DFT results

Formula  Symmetry  Case  Theory  Remark  Result
Ba-Ca-Au compound Ba3CaAu  No. 221  neutral interstitial Ba (Ba_i), 35-atom simulation cell  hybrid DFT (HSE06)  doubtful: a label or description may not fit the structure that was computed  density of states within about 0.4 eV of the Fermi level 1.044 states/eV per atom
Hf-Pd-Ga compound Hf6PdGa2  No. 189  (10-10) surface, slab thickness = 6.7 Å  DFT (LDA)  doubtful: it includes the strain energy of another functional's geometry  surface energy 2.39 J/m2
Mg-Ta-Ir compound MgTaIr2  No. 123  (110) surface, slab thickness = 8.5 Å  vdW-DF3-opt1  -  density of states within about 0.2 eV of the Fermi level 0.599 states/eV per atom
barium molybdenum oxide (Ba3MoO6)  No. 12  substitutional Sr on the Ba site (Sr_Ba) (6-fold site), 1 in every 12 substituted  DFT-PBEsol  -  substitution energy -0.68 eV
RbO4Br  No. 62  -  MGGAC  doubtful  hole mass (harmonic mean over directions) 6.715 m_e
GaAlBAs3 (100)  No. 44  slab thickness = 11.3 Å  DFT (LDA)  doubtful  work function 4.91 eV
sodium magnesium aluminum sulfide (NaMg2AlS4)  No. 121  neutral Mg-on-Al antisite defect (Mg_Al), pure-element reservoirs, 64-atom supercell  PET-OMat-S (machine-learned potential)  -  formation energy 0.64 eV
Sr-Pt-Ag compound Sr4PtAg  No. 123  -  DFT-PBEsol  -  density of states within about 0.4 eV of the Fermi level 0.645 states/eV per atom
ordered MgHf0.5Ti0.5O3  No. 146  -  DFT-PBEsol  -  volume 10.7 Å³/atom
Na5InS4  P21/m  neutral S vacancy (site 2 of 3), 40-atom cell, from the pure elements  r²SCAN+rVV10  -  formation energy 3.05 eV
francium thallium iodide (Fr2Tl3I5)  No. 12  -  DFT-PBEsol  -  calculated band gap 2.63 eV
Y2HfP3  I4/mmm  (100) surface, 11.6 Å film  HSE03  -  density of states within about 0.2 eV of the Fermi level 0.284 states/eV per atom
strontium palladium fluoride (SrPdF6)  No. 166  (11-20) surface, slab thickness = 3.6 Å  TASK  -  ionization energy 8.41 eV
ZrSnTeS3  -  Bi substituting for S (site 1 of 3) in a sheet, 1 in 18  BEEF-vdW  doubtful  work function 5.40 eV
ordered SrPd2Ge1.5Si0.5  No. 115  substitutional Au on the Pd site (Au_Pd) (site 3 of 3), 1 in every 16 substituted  r²SCAN+SOC  doubtful: it includes the strain energy of another functional's geometry  substitution energy 0.41 eV
HfTiMoNi  -  (110) film, about 9 Å thick, with Fe for the outermost Ni  DFT-PBEsol  -  work function 4.51 eV